First-principles data

HSE06 run on YbPb (110) (P4/mmm), film thickness 7.5 Å (remark: doubtful: it includes the strain energy of another functional's geometry) finished: specific surface energy = 0.55 J/m^2
r2SCAN+D3(BJ)-ATM run on Ba8RhAu4 (R-3m), point defect Rh_{Au}× (site 1 of 2), simulation box of 26 atoms finished: density of states N(E) averaged over approximately E_F ± 0.4 eV = 0.733 states/eV per atom
HSE06 run on CaBiO2I (100) (I4mm), film thickness 9.9 Å finished: electron affinity (EA) = 3.28 eV
r²SCAN run on trirutile WV2O6, point defect Cd_{W}, site fraction 1/4 finished: density of states N(E) averaged over approximately E_F ± 0.4 eV = 0.336 states/eV per atom, spin polarization near the Fermi level = 96.74 %, total magnetic moment per cell = 12 Bohr magnetons, maximum site-projected spin moment = 1.614 Bohr magnetons
PBEsol run on TiSn2O6 (P42/mnm), F substituting for O (site 2 of 2), 1 in 24 finished: calculated widest band gap in the vicinity of the Fermi level = 1.892 eV, calculated electronic gap between occupied and empty levels = 0.000 eV
HSE06 run on In3Al2P2As3 (Imm2) finished: calculated band gap = 1.46 eV
PBEsol run on Sn3TeSeS4, two-dimensional (2D) nanosheet finished: highest zone-center phonon frequency of the computed cell = 325.9 cm-1, mixing energy relative to isostructural Sn3Se2S4 and Sn3Te2S4 sheets = 3.565 meV/atom
r2SCAN+rVV10 run on PtSSe (P3m1), neutral S-on-Se antisite (site 1 of 3), 36-atom cell, from the pure elements finished: energy of formation = -0.14 eV